DFT results

| Formula | Space group | Case | Method | Remark | ⁶⁷Zn isotropic hyperfine interaction A_iso [MHz] | ⁶⁷Zn dipolar hyperfine coupling T (A∥ = a_iso + 2T) [MHz] |
|---|---|---|---|---|---|---|
| ZnO | - | (v_{Zn}–F_{O}) defect complex, charge 0, spin 1/2, about C1 symmetry, nucleus: Zn with 4 O at 1.93 to 2.01 Å, 2.01 Å from the atom with the most spin | DD-PBE0 on HSE06 geometries | the isotropic part lacks core polarization | -18.2 | 2.36 |
| InGaZnO4 | P2/m | Sn on In's site next to a vacancy of Ga, Ga and Zn ordered in rows, charge -1, spin 1/2, on the In site with 6 O at a mean 2.19 Å, about C1 symmetry, nucleus: Zn with 4 O at 1.95 to 2.01 Å, 1.98 Å from the atom with the most spin | r2SCAN on HSE06 geometries | the isotropic part lacks core polarization | -19.6 | -2.55 |